First-principles data

At the ωB97M-V//ωB97X-D3(BJ) level, the gas-phase fragmentation [RhF(NH2)]⁺ → [RhF]⁺ + NH2 (remark: not checked against measurements; a ground state's spin is unsure) shows a dissociation energy D_0 of 2.69 eV.

According to ωB97M-V//ωB97X-D3(BJ), the gas-phase fragmentation of MgClBr⁺ to Cl⁺ and neutral MgBr (remark: not checked against measurements) has a dissociation energy D_0 of 7.09 eV.

At the ωB97M-V//ωB97X-D3(BJ) level, the gas-phase dissociation SnMe3(CF3)⁺ → SnMe3⁺ + CF3 (remark: not checked against measurements) shows a dissociation energy D_0 of 0.36 eV.

At the ωB97M-V//ωB97X-D3(BJ) level, the gas-phase dissociation Si(O)Me2⁺ → Si(O)Me⁺ + CH3 (remark: not checked against measurements) shows a dissociation energy D_0 of 2.38 eV.

At the ωB97M-V//ωB97X-D3(BJ) level, the gas-phase dissociation SiMe2(nPr)⁺ → SiMe(nPr) + CH3⁺ (remark: not checked against measurements) shows a dissociation energy D_0 of 6.46 eV.

According to ωB97M-V//ωB97X-D3(BJ), the gas-phase dissociation InCl(NMe2)⁻ → InCl + NMe2⁻ (remark: not checked against measurements) has a dissociation energy D_0 of 2.56 eV.

According to ωB97M-V//ωB97X-D3(BJ), the gas-phase dissociation CH3C≡CH⁺ → CH2C≡CH⁺ + H (parent molecule: propyne) (remark: not checked against measurements) has a dissociation energy D_0 of 2.41 eV.

At the ωB97M-V//ωB97X-D3(BJ) level, gas-phase bond cleavage in CuI2⁻ yielding CuI + I⁻ (remark: not checked against measurements; the double hybrid and the other functionals disagree) shows a dissociation energy D_0 of 2.73 eV.

According to ωB97M-V//ωB97X-D3(BJ), the unimolecular decomposition of the isolated P(NH2)3 cation to P(NH2)2 + NH2⁺ (remark: not checked against measurements) has a dissociation energy D_0 of 7.12 eV.

According to ωB97M-V//ωB97X-D3(BJ), gas-phase fragmentation of the HfCl3(NCO)⁻ anion to HfCl3⁻ and neutral NCO (remark: not checked against measurements) has a dissociation energy D_0 of 5.28 eV.

According to ωB97M-V//ωB97X-D3(BJ), the gas-phase dissociation Si(OH)(OEt)3⁺ → Si(OH)(OEt)2⁺ + OEt (remark: not checked against measurements; a structure keeps a stray imaginary mode) has a dissociation energy D_0 of 1.86 eV.

At the ωB97M-V//ωB97X-D3(BJ) level, the gas-phase dissociation RuCp(CO)2⁻ → RuCp(CO)⁻ + CO (remark: not checked against measurements) shows a dissociation energy D_0 of 2.75 eV.

At the ωB97M-V//ωB97X-D3(BJ) level, Br-atom loss from the weakly bound gas-phase complex CH2Br2⁻ to give CH2Br⁻ (remark: not checked against measurements) shows a dissociation energy D_0 of 2.66 eV.

According to ωB97M-V//ωB97X-D3(BJ), gas-phase bond cleavage in BFBr2⁻ yielding BFBr + Br⁻ (remark: not checked against measurements) has a dissociation energy D_0 of 1.49 eV.

According to ωB97M-V//ωB97X-D3(BJ), the gas-phase dissociation MoCp2H2⁺ → MoCp2H⁺ + H (remark: not checked against measurements) has a dissociation energy D_0 of 2.64 eV.

According to ωB97M-V//ωB97X-D3(BJ), the gas-phase dissociation SnH2Br⁺ → SnH2 + Br⁺ (remark: not checked against measurements) has a dissociation energy D_0 of 6.25 eV.

According to ωB97M-V//ωB97X-D3(BJ), Ge(NH2)⁻ formation by gas-phase elimination of atomic Cl from GeCl(NH2)⁻ (remark: not checked against measurements) has a dissociation energy D_0 of 4.54 eV.

At the ωB97M-V//ωB97X-D3(BJ) level, the gas-phase dissociation SeH(iPr)⁺ → Se(iPr) + H⁺ (remark: not checked against measurements) shows a dissociation energy D_0 of 8.03 eV.

According to ωB97M-V//ωB97X-D3(BJ), the gas-phase dissociation TaMeCl⁻ → TaCl⁻ + CH3 (remark: not checked against measurements; includes a large, rough spin-orbit shift; a ground state's spin is unsure) has a dissociation energy D_0 of 3.08 eV.

At the ωB97M-V//ωB97X-D3(BJ) level, gas-phase bond cleavage in TaI2⁻ yielding TaI + I⁻ (remark: not checked against measurements; a ground state's spin is unsure) shows a dissociation energy D_0 of 2.98 eV.

According to ωB97M-V//ωB97X-D3(BJ), gas-phase cleavage of the parent ion HfOBr2⁺ into the fragment ion HfOBr⁺ and atomic Br (remark: not checked against measurements) has a dissociation energy D_0 of 1.68 eV.

At the ωB97M-V//ωB97X-D3(BJ) level, the gas-phase fragmentation of SiH2Br⁺ to Br⁺ and neutral SiH2 (remark: not checked against measurements) shows a dissociation energy D_0 of 6.87 eV.

At the ωB97M-V//ωB97X-D3(BJ) level, the gas-phase dissociation Ta(NtBu)Br3⁺ → Ta(NtBu)Br2⁺ + Br (remark: not checked against measurements) shows a dissociation energy D_0 of 2.74 eV.

At the ωB97M-V//ωB97X-D3(BJ) level, the gas-phase dissociation ClO3F⁺ → ClO2F + O⁺ (remark: not checked against measurements) shows a dissociation energy D_0 of 3.01 eV.